Computed values

[PBEsol] Y₂AlSi₂ in Immm, no. 71: ρ = 4.37 g/cm^3, DOS(EF) = 0.50 per eV per atom
[r²SCAN] Li₇NbO₆ in R3, no. 146: ρ = 3.07 g/cm^3, signed distance to the hull of all other phases (positive above) = 40 meV per atom, cohesive energy (E_coh) = 4.77 eV/atom